Sc3AsTe2 in R-3m by DFT-LDA → μ_s (repulsion due to spin fluctuations) 0.22